Computed values

[r²SCAN] amorphous 1:1:4 indium-gallium-zinc oxide, Zn atom (bonded to 3 O; 3.77 Å from the defect) at interstitial H (charge +1; as a hydroxyl; nearest metals Zn at 2.3 Å, Zn at 2.5 Å, Zn at 2.5 Å, In at 2.6 Å and Ga at 2.7 Å) (remark: such values missed their lab check; a learned potential made the glass): quadrupole coupling C_Q of ⁶⁷Zn = 43.8 MHz, field-gradient asymmetry η = 0.69
[ωB97M(2)//PBE0-D3(BJ)] gas-phase reaction HfCp2(NMe2)2 → HfCp2H(NMe2) + MeN=CH2 (remark: not checked against measurements): reaction enthalpy at 298 K = 152.9 kJ/mol
[LDA on r2SCAN+rVV10 geometries] a shorted capacitor of wurtzite Al0.67Sc0.33N (0001) between Pt(111) electrodes, 8 cation planes thick, ordered alloy with zigzag chains of the rarer cation, fcc Pt strained to fit the film, abrupt single-domain model, with 1/3 N removed and 1/3 O added for each outermost cation at its top interface, polarized away from the top interface (remark: the same calculation in HSE06 missed its lab check): electron barrier (interface that the polarization points away from) = 1.67 eV, electron barrier (interface that the polarization points toward) = 1.82 eV, hole barrier (interface that the polarization points away from) = 1.15 eV, hole barrier (interface that the polarization points toward) = 1.00 eV
[LAK] interstitial O in a stack of amorphous SiO2 between Mo(110) electrodes with 1.8 more O per nm², 1.2 Å from the electrode's outer plane at interface 1, 8.9×10¹³ per cm² (remark: one site in one model; not checked against measurements): formation energy at the electrode's Fermi level (against O2 molecules) = -4.07 eV
[rev-vdW-DF2] Langmuir–Hinshelwood step NH₃* + Cl* → NH₂* + HCl* on the (110) surface of Mo precovered with 8.9 Cl per nm², in-plane cell area 1.12 nm² (remark: the barrier may be too high, as the path starts above the reactants' lowest state; the layer rearranges into a higher form than its reference, and a lower one may exist): N-H distance in the transition state (breaking bond) = 1.38 Å, H-Cl distance in the transition state (forming bond) = 1.51 Å, magnitude of the transition state's imaginary frequency (rigid slab) = 678 cm-1, net Bader charge on the adsorbate in the transition state = -0.57 e, zero-point correction to the forward barrier = -0.19 eV
[r2SCAN+rVV10 with PBEsol's Born charges and ε∞] MgO/BeO superlattice (rock salt, (001) orientation), 2 and 1 cation planes in turn, stress-free, space group Cc, pseudocubic axes a ≤ b, single domain at 0 K and fixed strain (remark: not checked against measurements; the rock-salt cell is probably only metastable; functionals give different forms of the rock-salt cell; functionals give different space groups; r2SCAN+rVV10 misses the rise in permittivity seen in real (Be,Mg)O films): permittivity between fields of ±1 MV/cm (normal to the layers) = 9.52, polarization induced by 1 MV/cm (normal to the layers, in the stiffer sense) = 0.75 μC/cm², energy density stored at 1 MV/cm (normal to the layers, in the stiffer sense) = 0.37 J/cm³, polarization induced by 1 MV/cm (normal to the layers, in the softer sense) = 0.75 μC/cm², energy density stored at 1 MV/cm (normal to the layers, in the softer sense) = 0.39 J/cm³
[r2SCAN ΔSCF on r2SCAN+rVV10 geometries] hydroxylated hexagonal La₂O₃(0001) surface at a coverage of 10.0 OH nm⁻², Cl atom (in Cl3Hf; bonded to Hf, and to La of the surface; accepting 2 H bonds from O; one of 2 alike) of the adsorbed product of the step O-H* + HfCl4 → O-HfCl3* + HCl, adsorbed at a surface density of 0.83 × 10¹⁴ per cm² (remark: its lab check passed, but had no case like this; one of several forms of this termination; the surface is metastable, as it has a lower form; the product may have lower forms; a little less sure, as it converged slowly): core-level Cl 2p3/2 binding energy (from the vacuum level of the adsorbate-free surface, calibrated to one measured line) = 202.34 eV
[scalar-relativistic MP2] isolated Tc⁰–Ba⁰ atom pair, lowest-lying state found, measured from the free-atom dissociation limit (remark: not checked against measurements): interaction energy (0.35 Å apart) = 8938.8 eV, interaction energy (0.4 Å apart) = 6171.4 eV, interaction energy (0.45 Å apart) = 4454.4 eV, interaction energy (0.5 Å apart) = 3303.1 eV, interaction energy (0.7 Å apart) = 1085.5 eV, interaction energy (0.8 Å apart) = 658.7 eV